heavily H-doped α-Ga2O3 (R-3c), [H] = 6.5×10²⁰ cm⁻³ (1.04% of O sites), periodic charge-neutral doping, pristine r2SCAN lattice constants, SOC not included by LAK on r2SCAN geometries (remark: not checked against measurements) → Fermi level above the conduction band edge (undoped host with as many electrons in jellium) 0.865 eV
In2O3 (Ia-3) doped with tantalum to 4.8×10²⁰ cm⁻³ (1.56% of the indium sites), neutral dopant in a periodic supercell, site coordinated by 6 O, undoped r2SCAN lattice parameters, site symmetry 2, without SOC by LAK on r2SCAN geometries (remark: not checked against measurements; another form is close in energy, and other methods may prefer it) → Fermi level above the conduction band edge (undoped host with as many electrons in jellium) 1.174 eV
rhombohedral (R3m) InGaZnO4 in which 6.25% of the Zn is replaced by La ([La] = 7.7×10²⁰ cm⁻³), Ga and Zn ordered into separate layers, periodic impurities in the neutral charge state, lattice vectors from r2SCAN before doping, SOC off by LAK on r2SCAN geometries (remark: not checked against measurements) → Fermi level above the conduction band edge (undoped host with as many electrons in rigid bands) 0.971 eV, density of states at the Fermi level (undoped host with as many electrons in rigid bands) 1.5e+21 per eV per cm³
aluminum-doped cubic ZnS (space group F-43m), 6.25% Zn-site substitution, 1.6×10²¹ cm⁻³, periodic charge-neutral doping, pristine r2SCAN lattice constants, SOC not included by r2SCAN (remark: not checked against measurements; the sampled k-points may miss some valleys) → Fermi level above the conduction band edge (undoped host with as many electrons in jellium) 1.183 eV
AlP (F-43m) at 6.25% Sn occupancy of the Al site (1.5×10²¹ Sn atoms per cm³), periodic charge-neutral doping, pristine r2SCAN lattice constants, SOC not included by HSE06 on r2SCAN geometries (remark: not checked against measurements) → Fermi level above the conduction band edge (undoped host with as many electrons in jellium) 0.548 eV
InGaZnO4 (R3m) with Zr on 4% of the Zn sites (4.9×10²⁰ cm⁻³), crystal with Ga and Zn in separate layers, periodic array of neutral dopants, at the undoped r2SCAN lattice, no spin-orbit coupling by TASK on r2SCAN geometries (remark: not checked against measurements) → Fermi level above the conduction band edge 1.039 eV
InN (P63mc) with Se on 2.78% of the N sites (8.9×10²⁰ cm⁻³), periodic array of neutral dopants, at the undoped r2SCAN lattice, no spin-orbit coupling by HSE06 on r2SCAN geometries (remark: not checked against measurements) → Fermi level above the conduction band edge 1.577 eV
Sb-doped 4H-SiC (P6₃mc, 0.781% of C sites substituted, 3.8×10²⁰ cm⁻³), ordered neutral h-site dopants, 4 Si neighbors, undoped-host lattice (r2SCAN), site sym. 3m, w/o SOC by r2SCAN (remark: not checked against measurements; another form is close in energy, and other methods may prefer it) → Fermi level above the conduction band edge (undoped host with as many electrons in jellium) 0.212 eV
BP (F-43m) at 6.25% C occupancy of the B site (2.7×10²¹ C atoms per cm³), periodic charge-neutral doping, pristine r2SCAN lattice constants, SOC not included by TASK on r2SCAN geometries (remark: not checked against measurements) → Fermi level above the conduction band edge (undoped host with as many electrons in rigid bands) 0.496 eV, density of states at the Fermi level (undoped host with as many electrons in rigid bands) 8.7e+21 per eV per cm³
GaSb:Sn (F-43m, N_Sn = 5.5×10²⁰ cm⁻³, 3.12% of Ga sites), periodic doping, neutral charge state, lattice vectors held at pristine r2SCAN+rVV10 values, SOC off by TASK on r2SCAN geometries (remark: not checked against measurements; the sampled k-points may miss some valleys) → Fermi level above the conduction band edge 0.497 eV
wurtzite CdS (P63mc) with Br on 2.78% of the S sites (5.5×10²⁰ cm⁻³), periodic array of neutral dopants, at the undoped r2SCAN+rVV10 lattice, no spin-orbit coupling by HSE06 on r2SCAN geometries (remark: not checked against measurements) → Fermi level above the conduction band edge (undoped host with as many electrons in rigid bands) 0.954 eV, density of states at the Fermi level (undoped host with as many electrons in rigid bands) 1.2e+21 per eV per cm³
MgZnO2 (Pmc21) with 12.5% of the Mg sites occupied by Si (2.6×10²¹ cm⁻³), chemically ordered alloy, periodic neutral impurities, r2SCAN lattice of the undoped host, spin-orbit coupling neglected by HSE06 on r2SCAN geometries (remark: not checked against measurements; the Fermi level is uncertain) → Fermi level above the conduction band edge 2.279 eV